Simulation summary

Crystal, Space group, Case, Functional, Remark, Result
trigonal Hf2SeS, P-3m1, -, SOGGA, -, density of states within about 0.4 eV of the Fermi level 0.347 states/eV per atom
PbSi7C3Ge5, R3m, -, SCAN+rVV10, -, density of states within about 0.4 eV of the Fermi level 0.091 states/eV per atom
orthorhombic Cu2HgSnSSe3, Amm2, -, vdW-DF2, -, density of states within about 0.4 eV of the Fermi level 0.518 states/eV per atom; energy relative to the Cm order 38.53 meV/atom
LaCuN3, R-3m, -, v2-sregTM, -, density of states within about 0.4 eV of the Fermi level 0.708 states/eV per atom
orthorhombic TiPdGe (titanium palladium germanide), Pnma, under an applied pressure of 5 GPa, vdW-DF-C09, -, density of states within about 0.4 eV of the Fermi level 0.450 states/eV per atom
FeIrZn4, C2/m, -, DFT-HSE06, -, density of states within about 0.4 eV of the Fermi level 0.168 states/eV per atom; largest spin moment on one atom 3.346 μB
monoclinic Ir-Co-Ni-Al compound IrCoNi2Al4, Cm, -, DFT-r2SCAN, "doubtful: the cells may be in different spin or electronic states, so their differences needn't come from the stated change", density of states within about 0.4 eV of the Fermi level 0.312 states/eV per atom; energy relative to the Pmm2 order -16.13 meV/atom
monoclinic Nb-Mo-Ir-Rh compound Nb4Mo8IrRh3, Cm, -, DFT-PBEsol, -, density of states within about 0.4 eV of the Fermi level 1.089 states/eV per atom